First-principles data

- SrSnO3 in C222_1, F substitutional on O (site 1 of 4), 1 in 24: SevenNet-l3i5 (machine-learned potential) ΔE_sub -0.73 eV
- Fe2CoGaC in P2/m, B substitutional on C, 1 in 6: DFT-HSE06 ΔE_sub -0.18 eV